Simulation summary

monoclinic Cu₂Ag₇ (C2/m), neutral vacant Ag site (VAg) (site 3 of 4), supercell size: 36 atoms; optB88-vdW; DOS near E_F (about ±0.4 eV): 0.281 states/eV per atom
Mg4La2PtAg (Amm2), (110) surface, 7.8 Å film; HSE (remark: doubtful: it includes the strain energy of another functional's geometry); E_surf: 1.11 J/m²
RhCu4Zn5 (P4/mmm), (101) surface, 11.6 Å film; r²SCAN+SOC (remark: doubtful: it includes the strain energy of another functional's geometry); E_surf: 1.72 J/m²
Sr2CaAu (Pnma), (110) surface, 9.4 Å film; optB86b-vdW (remark: doubtful: it includes the strain energy of another functional's geometry); E_surf: 0.58 J/m²
ScInGaCrO6 (R3); r²SCAN; electron band mass: 0.45 mₑ
CaLa2P (R-3m), (11-20) surface, 6.0 Å film; vdW-DF-C09; DOS near E_F (about ±0.2 eV): 1.304 states/eV per atom
hexagonal Mo₃TiTe₈ (P6̄m2), neutral vacant Te site (VTe) (site 1 of 4), supercell size: 36 atoms; r²SCAN+rVV10; avg. 1NN radial relaxation around the defect (+ outward, − inward): 0.463 Å; maximum atomic displacement in the host lattice: 1.716 Å
FeCoNi6 (Fm-3m); EAM (force field); shear modulus (VRH average): 75.67 GPa; Hill Young's modulus E_H: 198.0 GPa; elastic modulus C11: 222.8 GPa; elastic modulus C12: 146.7 GPa; elastic modulus C44: 119.5 GPa; maximum zone-centre phonon frequency ω_max of the modelled cell: 316.9 cm⁻¹
tetragonal InPt₆Sc (P4/mmm); MS-PBEl; DOS near E_F (about ±0.4 eV): 0.579 states/eV per atom
orthorhombic ZnNi₂Ca₂ (Immm), neutral Ca-on-Zn antisite (CaZn), supercell size: 40 atoms; r²SCAN; avg. 1NN radial relaxation around the defect (+ outward, − inward): 0.252 Å; maximum atomic displacement in the host lattice: 0.273 Å
rhombohedral GaCu₂NiSc₄ (R3̄m), neutral vacant Ga site (VGa), supercell size: 32 atoms; HSEsol; DOS near E_F (about ±0.4 eV): 0.503 states/eV per atom
rhombohedral Pb₃SrNaB₃N₆ (R3̄m); PET-OMAD-S (machine-learned potential); bulk modulus: 81 GPa
BaTiV2O8 (C2/m), N substituting for O (site 1 of 3), 1 in 32; GGA-PBEsol; theoretical E_gap (HOMO-LUMO): 0.376 eV
(101̄0) hexagonal Al₅PdY₃ surface (P6̄2m), 18.1 Å thick layer; HSE; theoretical band-gap energy: 0.00 eV
Li4UO5 (I4/m), (110) surface, 4.7 Å film; PBEsol+SOC; electron affinity (EA): 3.20 eV
CdCl2-type CdBr₂ (R3̄m), 2D form, 2 ML; LDA; theoretical smallest direct gap: 2.797 eV [experiment: bulk CdBr2 (R-3m): band gap = 4.5 eV]
Rh4CuNi3Al4 (Amm2); SevenNet-l3i5 (machine-learned potential); mean atomic volume: 15.6 Å³ per atom
monoclinic Pt₂NbSe₂STe₃ (Cm); HSE (remark: doubtful: it includes the strain energy of another functional's geometry); formation energy referenced to the Cm phases of NbPt₂Se₃Te₃ and NbPt₂S₃Te₃: -18.82 meV per atom
Sn3TeSe3 (P21/m), (100) surface, 8.8 Å film; r²SCAN; avg. NN distance r_NN: 2.757 Å; z_max − z_min of the slab's atomic positions: 6.752 Å; minimum distance between any two atoms: 2.655 Å
rhombohedral SnHf₃S₈ (R3̄m); PET-MAD-S 1.6 (machine-learned potential); mean atomic volume: 23.3 Å³ per atom
(100) orthorhombic Ba₂HgAsBi surface (Cmc2₁), 7.2 Å thick layer; HSE12; theoretical smallest direct gap: 1.332 eV
(100) orthorhombic ZnMg₂O₃ surface (Cmc2₁), 4.9 Å thick layer; rigid-ion Morse (force field); E_surf: 1.28 J/m²
(010) monoclinic ordered Si₀.₅Ge₀.₅ surface (P2₁/m), 5.9 Å layer with hydrogen surface passivation; LAK; ionisation energy: 4.93 eV
(010) orthorhombic AlIn₂Sb₃ surface (Imm2), 20.3 Å thick layer; LDA; electron affinity (EA): 4.32 eV
CdZnS2 (Pmm2), P substituting for S (next to 4 Cd), 1 in 12; HSE; theoretical max. energy gap near E_F: 1.488 eV; theoretical E_gap (HOMO-LUMO): 0.000 eV
ZrMnZn4 (F-43m); GGA-PBEsol; bulk modulus: 124 GPa
(112̄0) trigonal Bi₂AgPt surface (P3̄m1), 8.9 Å thick layer; GGA-PBEsol; work function φ: 4.39 eV
clinopyroxene ZnCaGe₂O₆ (C2/c); HISS; theoretical band-gap energy: 5.58 eV
WAlO4 (C2/m); TPSSh; theoretical max. energy gap near E_F: 1.954 eV; theoretical E_gap (HOMO-LUMO): 1.954 eV
(010) orthorhombic PdHfSb surface (Pnma), 4.4 Å thick layer; r²SCAN; theoretical band-gap energy: 0.00 eV
monoclinic InBi₃Te₆ (Cm), Zr substituting for Bi (ZrBi) (site 3 of 3), 1 out of 9; HSE06+D3(BJ) (remark: doubtful); M_tot per cell: 0.000 μ_B; maximum local spin moment: 0.000 μ_B
monoclinic CdNa₂SiSe₃S (Cm); GGA-PBEsol; formation energy per atom: -0.80 eV per atom